DFT results

At the rev-vdW-DF2+U level, Mg3Zn2Se2Te3 [Imm2] shows an average electron effective mass of 0.15 m_e.
At the DFT (PBEsol) level, Al2CS [I-42d] shows an average electron effective mass of 0.32 m_e.
At the r2SCAN meta-GGA level, rhombohedral Cd3HgS2Se2 [R3m, rhombohedral] shows an average electron effective mass of 0.08 m_e.
According to HISS, monoclinic beryllium cadmium selenide (Be2CdSe3) [Cc, monoclinic] has an average electron effective mass of 0.37 m_e.
At the r2SCAN+rVV10 level, rhombohedral magnesium gallium selenide (MgGa2Se4) [R-3m, rhombohedral] shows an average electron effective mass of 0.14 m_e.
According to r2SCAN meta-GGA, monoclinic Cu2In2STe3 [C2, monoclinic] has an average electron effective mass of 0.06 m_e.
According to DFT-LDA, cubic sodium strontium phosphide (NaSrP) [F-43m, cubic] has an average electron effective mass of 0.20 m_e.
According to DFT (PBEsol), monoclinic Cs2RbTlPd2S4 [Cm, monoclinic] has an average electron effective mass of 1.69 m_e.
According to r2SCAN meta-GGA, Cs2RbMg3H9 [R-3m] has an average electron effective mass of 0.40 m_e.
At the HSE06 hybrid DFT level, Rb2NaNbSe4 [I-42m] shows an average electron effective mass of 0.82 m_e.
At the PBEsol+D3 level, K2I3Cl [P-1] (remark: doubtful) shows an average electron effective mass of 0.59 m_e.
According to DFT-LDA, BaPbBO3Br [P3] has an average electron effective mass of 1.26 m_e.
At the r2SCAN meta-GGA level, trigonal YSbO2S [P3m1, trigonal] shows an average electron effective mass of 0.55 m_e.
At the SOGGA level, rhombohedral YInCO [R-3m, rhombohedral] shows an average electron effective mass of 0.23 m_e.
At the HSE06 hybrid DFT level, tetragonal sodium indium telluride (NaInTe2) [I-42d, tetragonal] shows an average electron effective mass of 0.23 m_e.
According to HSE06 hybrid DFT, tetragonal cesium beryllium arsenide (CsBeAs) [P4/nmm, tetragonal] has an average electron effective mass of 0.25 m_e.
At the rMS-RPBEl level, trigonal strontium magnesium arsenide (SrMg5As4) [P-3m1, trigonal] shows an average electron effective mass of 0.37 m_e.
According to DFT-LDA, TiNiSi [F-43m] has an average electron effective mass of 0.85 m_e.
At the DFT (PBEsol) level, rhombohedral magnesium lutetium niobium oxide (Mg2LuNbO6) [R3, rhombohedral] (remark: doubtful) shows an average electron effective mass of 2.18 m_e.
According to DFT (PBEsol), hexagonal cesium silver telluride (CsAgTe) [P63/mmc, hexagonal] has an average electron effective mass of 0.07 m_e.
At the r2SCAN-L level, rhombohedral cadmium mercury zinc selenide (CdHgZn3Se5) [R3m, rhombohedral] shows an average electron effective mass of 0.07 m_e.
At the DFT (PBEsol) level, rhombohedral lutetium aluminum gallium nitride (Lu2Al2GaN5) [R-3m, rhombohedral] shows an average electron effective mass of 0.35 m_e.
At the r2SCAN meta-GGA level, BaPbSe2 [R-3m] shows an average electron effective mass of 0.26 m_e.
At the HSE06+D3(BJ) level, monoclinic Te5Se3O16 [Pm, monoclinic] (remark: doubtful: the cell isn't fully relaxed) shows an average electron effective mass of 0.92 m_e.
According to HSE06 hybrid DFT, Na2HOCl [P21/m] has an average electron effective mass of 0.44 m_e.
At the r2SCAN+rVV10 level, orthorhombic Cs2NaLiMn2Te4 [C222, orthorhombic] (remark: not the ground state; doubtful) shows an average electron effective mass of 1.13 m_e.
At the PBEsol+U level, trigonal magnesium beryllium zinc selenide (MgBeZn4Se6) [P3m1, trigonal] shows an average electron effective mass of 0.14 m_e.
At the r2SCAN meta-GGA level, orthorhombic Mg2CdZnTe2Se2 [Pmm2, orthorhombic] shows an average electron effective mass of 0.17 m_e.
According to TASK, In2TeSSe [Cc] has an average electron effective mass of 0.36 m_e.
At the PBEsol+D3(BJ)+U level, monoclinic MgZn3S2Te2 [C2, monoclinic] shows an average electron effective mass of 0.14 m_e.
At the r2SCAN meta-GGA level, tetragonal CsNa2SbS4 [I-42m, tetragonal] shows an average electron effective mass of 1.02 m_e.
According to vdW-DF3-opt1, monoclinic BeMg3SeTe3 [Cm, monoclinic] has an average electron effective mass of 0.23 m_e.